Q: What does r²SCAN+rVV10 give for K3CeY2Se6 in C2/m?
A: The √⟨u_a²⟩ of K at 298 K is 0.132 Å, the √⟨u_b²⟩ of K at 298 K is 0.132 Å, the u_rms,∥c(K, 298 K) is 0.118 Å, the √⟨u_a²⟩ of Ce at 298 K is 0.088 Å, the √⟨u_b²⟩ of Ce at 298 K is 0.088 Å and the u_rms,∥c(Ce, 298 K) is 0.102 Å.

Task: estimate the DFT-r2SCAN result for Cu3Ag3P2S8 in P1, triclinic.
Answer: √⟨u_a²⟩ of P at 298 K 0.088 Å, √⟨u_b²⟩ of P at 298 K 0.092 Å, u_rms,∥c(P, 298 K) 0.091 Å, √⟨u_a²⟩ of S at 298 K 0.105 Å, √⟨u_b²⟩ of S at 298 K 0.117 Å and u_rms,∥c(S, 298 K) 0.109 Å

Task: estimate the DFT-r2SCAN result for GaYO3 in C2/c, monoclinic.
Answer: √⟨u_a²⟩ of O at 298 K 0.088 Å, √⟨u_b²⟩ of O at 298 K 0.091 Å and u_rms,∥c(O, 298 K) 0.083 Å

Task: estimate the r²SCAN+rVV10 result for GaAgTeS in Cc, monoclinic.
Answer: √⟨u_a²⟩ of Te at 298 K 0.114 Å, √⟨u_b²⟩ of Te at 298 K 0.114 Å, u_rms,∥c(Te, 298 K) 0.137 Å, √⟨u_a²⟩ of S at 298 K 0.116 Å, √⟨u_b²⟩ of S at 298 K 0.117 Å and u_rms,∥c(S, 298 K) 0.109 Å